The (010) surface of InGa4As4Sb [Cm] (6.2 Å film) was studied in r²SCAN, where its VBM depth below vacuum equals 5.1 eV.
A 2D form of Pt2Se3Te was studied in HLE17, where its VBM depth below vacuum equals 6.6 eV.
A neutral Na vacancy in a sheet of Na2PdCl6 (36-atom cell) was studied in HSE06 (remark: doubtful), where its VBM depth below vacuum equals 8.5 eV.
Within r²SCAN+D3(BJ), a sheet of SiSe [Cmc21] (1 layer) is found to have a VBM depth below vacuum of 5.0 eV.